{"compound": "Br-terminated Si(100)-(2×1), one Br per dimer atom", "system": "etch step (*Si)2(*SiBr)SiBr + Br2(g) → (*Si)(*SiBr)SiBr2 + *SiBr (Br2 breaking the Si-Si back bond), 1.18 nm² cell", "method": "r2SCAN+rVV10", "Si-Br distance at the transition state (a bond that the reaction forms, shorter of two) [Å]": 3.10, "Si-Br distance at the transition state (a bond that the reaction forms, longer of two) [Å]": 3.30, "Br···Br separation in the transition state, a bond that is broken [angstrom]": 2.70, "Si···Si separation in the transition state, a bond that is broken [angstrom]": 2.52, "lower bound on the imaginary frequency of the first-order saddle point [cm⁻¹]": 163}